First-principles data

- first transition state in the aqueous cleavage of the Ga-O bond of Ga(OH)2(H2O)-OSi(OH)3 (a cluster model of a silicate of Ga) by H3PO4, 3 further explicit waters, etchant at 1 mol/L, a path on which the metal first binds the new group; at this point: Ga-O forms and H transfer: B3LYP-D4/C-PCM internuclear distance of the scissile Ga–O bond to the leaving group 1.827 Å, magnitude of the imaginary wavenumber 587 cm^-1, internuclear distance of the nascent Ga–O bond 3.196 Å, bond angle between the attacking and departing groups 73 deg
- sublimation 1/2 Zn2(C17H32N3)2(Et)2(s) → ZnC19H37N3(g) (C17H32N3 has SMILES CCN(CC)C(=NC1CCCCC1)[N-]C1CCCCC1), molecular crystal, space group P-1: PBE0-D4//rev-vdW-DF2 (remark: the same calculation in rev-vdW-DF2 missed its lab check on differences between like compounds) ΔE_sub (static, no vibrations) 145.6 kJ/mol, molar enthalpy of sublimation at T = 298 K 142.3 kJ/mol
- gas-phase DEA channel TiCl4(thf) + e⁻ → TiCl4⁻ + THF, thf: tetrahydrofuran: B2GP-PLYP-D3(BJ)//ωB97X-D3(BJ) (remark: not checked against measurements) minimum energy thermochemically required for the reaction at 0 K -1.99 eV
- amorphous InGaO_x (In/Ga = 1/2), O atom (neighbours Ga at 1.94 Å (which has 5 O), Ga at 2.03 Å (6 O), In at 2.16 Å (5 O), In at 2.36 Å (6 O)), quenched structure 7, no defects, broadening of 1 eV, energy axis shifted so the ZnO peak matches experiment: LAK with a full core hole on r²SCAN geometries (remark: such values missed their lab check; a learned potential made the glass) O K-edge absorption onset at a cross section of 0.25 Mb 531.96 eV, O K-edge XAS centroid (528–548 eV) 538.49 eV, O K-edge NEXAFS peak position (1st of 4) 534.9 eV, O K-edge NEXAFS peak energy (2nd peak out of 4) 538.4 eV, O K-edge XANES peak position (peak 3 of 4) 540.3 eV, O K-edge XANES peak energy (peak 4 of 4) 546.8 eV
- Si(OSiH3)F2–OSiH3 + H3O⁺(aq) (Si–O acid hydrolysis, SiO2 cluster model), microsolvated by 6 extra waters, 1 mol/L etchant, associative route: LC-ωPBE-D3(BJ)/SMD//B3LYP-D4 (remark: this method missed its lab check; probably too high, as the hydronium must stay beside the bond) relative Gibbs energy of intermediate 3 (adduct, 25 °C, separated reactants = 0) 53.1 kJ/mol, ΔG(TS4) vs. separated reactants (Si–O cleavage, 25 °C) 58.4 kJ/mol, relative Gibbs energy of the post-reaction complex (25 °C, separated reactants as zero) 43.0 kJ/mol
- bare ruthenium (0001) substrate, band of the C-O stretch of CO bonded to W (the lower in wavenumber of 2 such; 2 modes per cell) at the reacting site after the step W(CO)6 → W(CO)5* + CO*, A_cell = 1.0 nm²: r²SCAN+rVV10 (remark: such values missed their lab check in r2SCAN+rVV10; the product may have lower forms) lowest harmonic normal-mode frequency within the band 2040 cm^-1, harmonic wave number of the uppermost mode in the band 2057 cm^-1
- the gas-phase reaction WBr4 + NH3 → WBr3(NH2) + HBr: PBE0-D3(BJ) (remark: not checked against measurements) ΔS_rxn at 298 K and 1 bar 17 J/(mol K)
- gaseous GaMe2(NiPr2), name: (diisopropylamido)dimethylgallium: binary-encounter-Bethe (BEB) theory on G0W0 levels//ωB97X-D3(BJ) (remark: not checked against measurements) total electron ionization cross section at 50 eV 28.6 Å², total electron ionization cross section at 70 eV 30.1 Å², total electron ionization cross section at 100 eV 29.2 Å², total electron ionization cross section at 200 eV 23.2 Å², total electron ionization cross section at 500 eV 13.8 Å², total electron ionization cross section at 1000 eV 8.45 Å²